Simulation summary

| Formula | Symmetry | System | Method | Computed bandgap [eV] |
|---|---|---|---|---|
| tetragonal GaScB2N4 | I-4m2 | - | HSE06 | 1.92 |
| TlGaF6 | R-3 | +3% biaxial strain in the (0001) plane | GW (G0W0 from HSE06) | 6.78 |
| triclinic Mg3Zn3S5Se | P1 | -1.2% [100] uniaxial strain | HSE06 | 3.69 |
| hexagonal CaRh3Ge2 | P6/mmm | - | HSE06 | 0.00 |